Simulation summary

When the (100) surface of Ga2PAs (P-4m2, #115) (13.7 Å thick) is calculated with GGA-PBEsol, the E_surf is 0.77 J/m2.
We ran GGA-PBEsol on the (100) surface of SrScSi4 (I-4m2) (8.4 Å film) (remark: doubtful) and found that its D(E) averaged from about 0.2 eV below to about 0.2 eV above EF is 0.428 states/eV per atom.
We ran vdW-DF-cx on B_N (next to 6 Nb) in Nb3TaN4 (P-6m2, #187) (substituted fraction x = 1/16) (remark: doubtful) and found that its D(E) averaged from about 0.4 eV below to about 0.4 eV above EF is 0.233 states/eV per atom.
We ran HSE06@PBE on germanium carbide (P-6m2, #187) and found that its theoretical minimum direct energy gap is 2.247 eV.